Calculated properties

- BaCs₂I₆In₂ in No. 12: r2SCAN+rVV10 ΔHf -1.31 eV/atom
- Se₃SrY₂ in No. 71: r2SCAN+rVV10 dip position in the reflection spectrum 490 nm, R at the reflectance dip 6 %
- C₇H₇BrSe in No. 33: r2SCAN with spin–orbit coupling SOC-induced valence-band spin splitting 1 meV, magnitude of the conduction-band spin splitting 0.00 meV
- AsRh₂Te in No. 99: r2SCAN+rVV10 avg. Bader vol. (Rh) 18.2 Å³, avg. Bader vol. (As) 22.3 Å³, avg. Bader vol. (Te) 28.4 Å³